DFT results

Task: estimate the PBE result for wurtzite gallium nitride (P6₃mc, #186).
Answer: calculated lowest direct band-gap energy E_dir 1.712 eV
When GaN (P63mc) is measured, the band gap is 3.4 eV (2H).

Task: estimate the LDA result for PbZnNCl (P3m1) (+3% biaxial strain in the (0001) plane, other dimensions held).
Answer: calculated lowest direct band-gap energy E_dir 1.705 eV

Q: What does r²SCAN0 give for Cd₂Hg₂ZnSe₅ (Imm2, #44) (constrained to the Cd₂Hg₂ZnS₅ lattice)?
A: The calculated lowest direct band-gap energy E_dir is 2.059 eV.

Q: What does HSE06@PBE give for HfZrO4 (P21/c) (+3% biaxial strain in the (001) plane)?
A: The calculated lowest direct band-gap energy E_dir is 5.460 eV.

Task: estimate the GW (G₀W₀@PBE) result for CsPbCl3 (R3m) (+1% biaxial strain in the (0001) plane).
Answer: calculated lowest direct band-gap energy E_dir 3.159 eV

Task: estimate the HSE06@PBE result for MgAg2GeTe4 (I-4) (-2.4% biaxial strain in the (001) plane, other dimensions held).
Answer: calculated lowest direct band-gap energy E_dir 1.140 eV

Q: What does HSEsol give for SnSiO₄ (Cmmm, #65)?
A: The calculated lowest direct band-gap energy E_dir is 3.572 eV.

Q: What does PBEsol give for an atomically thin sheet of bismuth chloride (BiCl₃) (-1.2% equibiaxial in-plane strain)?
A: The calculated lowest direct band-gap energy E_dir is 3.452 eV.

Q: What does GW (G₀W₀@PBEsol) give for MgC2 (C2/c)?
A: The calculated lowest direct band-gap energy E_dir is 5.067 eV.

Task: estimate the HSE06@PBE result for an atomically thin sheet of MoSSe (+0.5% equibiaxial in-plane strain).
Answer: calculated lowest direct band-gap energy E_dir 1.995 eV

Task: estimate the AM05 result for BaSrZr2O6 (Amm2) (-2.4% uniaxial strain along [001]).
Answer: calculated lowest direct band-gap energy E_dir 3.293 eV

Q: What does HSEsol give for an atomically thin sheet of Ge₄Te₃Se?
A: The calculated lowest direct band-gap energy E_dir is 1.301 eV.